DD-r2SCANH predicts that monoclinic CaN2Cl2 in C2/m (under biaxial strain of +1.6% in the (001) plane) has a calculated minimum direct band gap of 10.09 eV.
HISS predicts that hexagonal Mo3WS8 in P-6m2 (strained +2.25% in shear between [1-100] and [0001]) has a calculated minimum direct band gap of 1.931 eV.
DFT-HSE06 gives cubic AgCaSb in F-43m a calculated minimum direct band gap of 0.627 eV.
DFT-PBEsol predicts that tetragonal Ga2CdSe4 in P-42m (lattice parameters set to CdGa2S4 values) has a calculated minimum direct band gap of 1.510 eV. Experiment gives unstrained Ga2CdSe4 (I-4) a smallest direct gap of 2.41 eV (optical absorption).
r2SCAN0 predicts that orthorhombic Al5PAs3Sb in Imm2 has a calculated minimum direct band gap of 2.728 eV.
DFT-HSE06 gives tetragonal GaSc6N7 in I4/mmm (lattice parameters set to Sc6InN7 values) a calculated minimum direct band gap of 1.127 eV.
DD-RSH-CAM gives K7TaO6 in R3 a calculated minimum direct band gap of 5.354 eV.
DFT (LDA) predicts that rhombohedral SnZnF6 in R-3 has a calculated minimum direct band gap of 3.751 eV.